DFT-HSE06 predicts that a pair made of La on the Zr site and Sc on the Hf site in HfZrO₄ (Pc) (polar orthorhombic phase, Hf and Zr in alternate (001) planes, charge -1, spin 1/2, about C1 symmetry, nucleus: O with 1 O at 2.09 Å, 1 Sc at 2.09 Å, 1 Zr at 2.09 Å and 1 La at 2.31 Å, with the most spin) (remark: this charge is never the stable one) has a principal component of A(¹⁷O) with the smallest absolute value of 26.1 MHz, a ¹⁷O principal hyperfine coupling constant (middle by magnitude) of 27.4 MHz, a ¹⁷O HFC principal value A_ii (greatest in magnitude) of -240 MHz and an A_iso^core(¹⁷O) of 76.5 MHz.
RPBE//rev-vdW-DF2 predicts that CHCCHCHC* on Pt(111) (remark: the same calculation in rev-vdW-DF2 missed its lab check) has an E_form using CH₄ gas and H₂ gas as references of 7.04 eV.
RPBE//rev-vdW-DF2 predicts that the reaction AlH(CH3)2* → Al(CH3)2* + H* on Al/Rh-terminated RhAl(110) precovered with 7.9 CH3 per nm² (1.01 nm² cell) (remark: the surface itself rearranges; the layer rearranges into a higher form than its reference, and a lower one may exist; it binds differently on the clean surface; the clean surface's value is doubtful) has a transition-state energy relative to that on the clean surface, both referenced to the gas phase of 2.91 eV.
DFT-HSE06 predicts that Cu on Si's site in 3C-SiC (F-43m) (3C polytype, charge -1, spin 1, about C3v symmetry, nucleus: Cu with 4 C at 1.99 to 2.02 Å, part of the defect and with the most spin) (remark: transition-metal guests' couplings missed their lab check; the orbital term is left out, and may be large) has an axial hyperfine parameter b of copper-63 (A∥ = a_iso + 2b) of -51.0 MHz.
ωB97M-V/SMD//B3LYP-D4 with no outer waters gives the aqueous conversion of [WO2(C2H2O3)(OH)2]²⁻ (distorted octahedral, singlet, ligand bound by 1 alcohol O and 1 carboxyl O) to [WO3(C2H2O3)]²⁻ (trigonal bipyramidal, singlet, ligand bound by 1 alcohol O and 1 carboxyl O) (balanced by liquid water; ligand, in any protonation state: glycolate) (remark: not checked against measurements) a standard Gibbs energy change (ΔG°, 25 °C) of -11.0 kJ mol⁻¹.
PBEsol ΔSCF on r²SCAN+rVV10 geometries gives a surface Hf atom (bonded to 6 O, and to O of the adsorbate; 3.0 Å below the adsorbate-free surface's top heavy atom) beside the adsorbed product of the step O-Hf(C5H5)(NMe2)2* + H2O → O-Hf(C5H5)(NMe2)(OH)* + HNMe2 (earlier: HfCp(NMe2)3 binds at O-H and loses NMe2 as HNMe2) on non-crystalline HfO₂ carrying 6.7 OH per nm² of surface (surface concentration Γ = 0.84 nm⁻²) (remark: its lab check passed, but had no case like this; one small patch, and a learned potential made the glass; the product may have lower forms; less sure for a transition metal in a compound) a Hf 4f7/2 CLS relative to the substrate component of 0.45 eV.
DFT-PBEsol gives vacancy-compensated Y-doped Pca2₁ Hf₀.₂₅Zr₀.₇₅O₂, Y on 12.5% of cation sites and vacancies on 3.12% of O sites (stress-free, one SQS (Zr₂₁Hf₇Y₄O₆₂), homogeneous switching, polar layers become spacers and spacers become polar) (remark: not checked against measurements; a more distorted form of the stress-free polar phase is lower) a switching barrier E_b of 29.5 meV per formula unit, an energy of the switched state relative to the initial state, with the dopant sites unchanged of 24.3 meV per formula unit and a spontaneous polarization P_s (half the switched charge along c) of 41.4 μC/cm².
DFT-r2SCAN predicts that an extra B atom in amorphous WN (in one cell, at the highest saddle of the easiest endless path, with nearby atoms N 1.46, W 2.07, W 2.15, W 2.39 Å away) (remark: a learned potential made the glass) has an atoms-in-molecules (AIM) net charge on the B atom of 0.62 e, an approximate partial molar volume of boron (per atom) of 6.9 Å3 and a maximum host-atom displacement d_max (found for tungsten) of 0.58 Å.
r²SCAN+rVV10 predicts that a shorted capacitor of wurtzite AlN (0001) between Ag(001) electrodes (8 cation planes thick, fcc Ag strained to fit the film, abrupt single-domain model, planes counted from the interface that the polarization points away from) (remark: not checked against measurements; the electrode is strained by up to 7.0%; an electrode reconstructed) has a mean cation Bader charge q_Bader in cation plane 7 of 2.40 e and a mean cation Bader charge q_Bader in cation plane 8 of 2.22 e.
r²SCAN+rVV10 gives the band of the rock of CH3 bonded to Si (mixed with the antisymmetric Si-C stretch of CH3 bonded to Si; the 3rd highest in wavenumber of 3 such; one mode per cell) at the reacting site after the step O-H* + HfCl4 → O-HfCl3* + HCl on α-cristobalite SiO₂(101) surface with 2.4 trimethylsiloxy and 2.4 OH groups per nm² (supercell cross-section 1.6 nm²) (remark: not checked against measurements; one of several forms of this termination; the product may have lower forms) an IR intensity per cell with the field normal to the surface of 0.1 km/mol.
DFT-r2SCAN gives an Al-on-As antisite defect in zinc blende AlAs (F4̄3m) (net spin moment: 1 μB for charge -1, 0 μB for charge -2) (remark: such values missed their lab check) a reorganisation energy λ for q = -1, starting at the q = -2 equilibrium geometry of 0.24 eV, a Huang-Rhys parameter for charge state -1, from the relaxed geometry of charge state -2 of 12, an effective phonon energy ħΩ in charge state -1, along the -1/-2 configuration coordinate of 18 meV, a reorganisation energy λ for q = -2, starting at the q = -1 equilibrium geometry of 0.23 eV, a Huang-Rhys parameter for charge state -2, from the relaxed geometry of charge state -1 of 12 and an effective phonon energy ħΩ in charge state -2, along the -1/-2 configuration coordinate of 17 meV.
ωB97M-V/C-PCM//B3LYP-D4 predicts that the aqueous cleavage of the Si-O bond of SiF3-OSiH3 (a cluster model of SiO2) by water (4 further explicit waters, in pure water, associative path) (remark: this method missed its lab check; in ωB97M-V/SMD it lies below a neighboring minimum, so is no barrier from that side) has a free energy of the hydrogen-transfer transition state TS2 with respect to the isolated reactants at 25 °C of 22.5 kJ mol⁻¹.
r²SCAN+rVV10 gives the reaction Ta-O + H2S → Ta-SH + H-O of one molecule with one Ta-O bond in amorphous Ta2O5 (at one 1.84 Å bond picked for a low transition state, with the attacked Ta bonded to 6 O, and the leaving O to 2 Ta at an angle of 141° to the bond, at the transition state) (remark: a learned potential made the glass; other bonds change too; the attacked bond doesn't fully break; a higher saddle may lie on the way) a net atomic charge on the attacked Ta (Bader) of 3.00 e, a net Bader charge on the departing O of -1.28 e, a net Bader charge on the reacting molecule's S of -0.42 e and a transferred-H Bader charge of 0.64 e.
rev-vdW-DF2//r²SCAN+rVV10 predicts that the reaction O(surface) + H2S(g) → S(surface) + H2O(g) on initially bare (001)-oriented monoclinic WO₃ with 1.8 × 10¹⁴ S atoms/cm² incorporated in place of O (1.08 nm^2 surface supercell) (remark: not checked against measurements) has a mean reaction energy between zero coverage and this coverage of 0.09 eV and a mean energy of reaction for raising the coverage from 0.9 per nm² to this value of 0.09 eV.
DFT-r2SCAN gives Co on the Sn site in rutile SnO₂ (total spin moment of 1 μB in the 0 charge state and 2 μB in the -1 charge state, with a metastable structure in the -1 charge state) (remark: a lower electronic state was found; such barriers missed their lab check, and real ones can be far lower) a classical activation energy for electron capture at charge 0, from the CC diagram of 0.07 eV, an activation barrier for capture of an electron at charge 0, Marcus model of 0.06 eV, a classical h⁺ capture barrier (CCD curve crossing, q_initial = -1) of 0.15 eV and an activation barrier for capture of a hole at charge -1, Marcus model of 0.12 eV.
r²SCAN+rVV10 predicts that a free-standing (101) film of 6 cation layers cut from tetragonal (P42/nmc) Hf0.5Zr0.5O2 (indexed on a 3.6 × 3.6 × 5.2 Å cell, Hf and Zr in alternate planes, with 2 H2O taken up on each face, doped with 2 Gd for Hf and 1 O vacancy per 45 Å² cell, dopants in the middle layers) (remark: not checked against measurements; sensitive to the arrangement of H; the k-mesh can miss a band edge; 4f levels left out) has a surface ionization energy, face with the higher undoped-film vacuum level of 6.89 eV, an IE at the face with the lower vacuum level in the undoped film of 6.32 eV, an electron affinity at the face with the higher vacuum level before doping of 2.73 eV, a χ, face with the lower vacuum level pre-doping of 2.16 eV and a calculated electronic band gap (counting any surface states) of 4.16 eV.
DFT-HSE06 gives Mn on the B site in c-BN (charge 0, spin 2, about D2d symmetry, nucleus: B with 4 N at 1.54 to 1.58 Å, 2.6 Å from the atom with the most spin, mean of 8 alike) (remark: the ground state is unsure; in a test radical the isotropic part was over 25% off the all-electron value) an isotropic ¹¹B hyperfine coupling constant of 3.49 MHz and a b(¹¹B) (A∥ = a + 2b) of 1.37 MHz.
r²SCAN+rVV10 predicts that the non-polar Pbcn phase of HfO₂ with 3.12% of the cations replaced by Sr and 6.25% by Nb (zero external stress, random alloy modelled by one Hf₂₉Nb₂SrO₆₄ SQS) (remark: not checked against measurements) has a ΔE relative to the polar Pca2_1 phase of 59.9 meV per formula unit.
r²SCAN+rVV10 gives a polar Pca2_1 Hf₀.₅Zr₀.₅O₂(001) slab between the Ti faces of two TiN(111) electrodes shorted together (8 cation planes thick, ordered alloy, rock-salt TiN strained to fit the film, single domain, polarization counted from cubic fluorite, with Si in place of all the outermost cations at its top interface, polarized toward the top interface) (remark: not checked against measurements) a mean out-of-plane polar cation–anion displacement δ_z in the bulk crystal of 0.29 Å.
DFT-r2SCAN predicts that a Zn atom (bonded to 5 O at 2.01 to 2.26 Å) in amorphous oxide of In and Zn in the atomic ratio 1:2 (sample 7, generated by quenching, no defect introduced) (remark: such values missed their lab check; a learned potential made the glass) has a nuclear quadrupole coupling constant C_Q of ⁶⁷Zn of 15.7 MHz and an asymmetry η_Q of the quadrupole coupling tensor of 0.39.
r²SCAN on r²SCAN+rVV10 geometries gives a surface Ga atom (bonded to 4 O; 1.7 Å below the adsorbate-free surface's top heavy atom) beside the adsorbed product of the step O-In(acac)2* + H2O → O-In(OH)(acac)* + Hacac (earlier: In(acac)3 binds at O-H and loses acac as Hacac) on non-crystalline InGaZnO₄ carrying 6.9 OH per nm² of surface (surface concentration Γ = 0.86 nm⁻²) (remark: one small patch, and a learned potential made the glass; the surface is metastable, as it has a lower form; the product may have lower forms) a ground-state Bader charge of Ga of 1.89 e and an atoms-in-molecules (AIM) charge on Ga with the core vacancy present and its charge counted of 2.28 e.
rev-vdW-DF2//r²SCAN+rVV10 predicts that the reaction Zr* + en(g) → Zr(en)* (en = ethylenediamine) at a top Zr atom (originally bonded to 6 F) on β-ZrF4(100) (1.54 nm² cell) (remark: not checked against measurements) has a ΔE_uptake of the ligand of -2.45 eV.
optB88-vdW//rev-vdW-DF2 predicts that SiHI₂ adsorbed on Si-terminated TaSi₂(101̄2) precovered with 9.2 Cl per nm² (cell cross-section 1.53 nm^2) (remark: the same calculation in rev-vdW-DF2 missed its lab check on clean surfaces; the surface itself rearranges; the layer rearranges into a higher form than its reference, and a lower one may exist; an adsorbed state may be short-lived; the layer has a lower arrangement that the search missed; may include a further rebuilding of the surface; the layer is metastable) has a change in adsorbate binding energy from the clean surface (positive = weakened, negative = strengthened) of 1.66 eV.
HSE06-D3(BJ)//r²SCAN+rVV10 predicts that the reaction Mn* + 2 Cl* + 2 HI(g) → Mn vacancy + MnI2(g) + 2 HCl(g) at a top Mn atom (originally bonded to 5 Cl) on (101̄4) MnCl₂ surface (1.58 nm^2 surface supercell) (remark: r2SCAN+rVV10 missed its lab check on which materials etch) has an overall reaction energy, normalised to the number of atoms removed of 2.69 eV.